CoHfSnO6 (space group P-1, triclinic); r2SCAN+U+rVV10; net moment: 0.00 μB per atom